DFT results

MACE-MPA-0 (machine-learned potential) gives tetragonal Bi3Ca7O2 in I4/mmm, No. 139 a C44 of 27.40 GPa, a polycrystalline Poisson's ratio ν (Hill average) of 0.209, a longitudinal sound velocity vl (polycrystalline) of 3.953 km/s, a transverse sound velocity vt of the polycrystalline aggregate of 2.396 km/s and a Debye temperature from elastic constants of 265.5 K.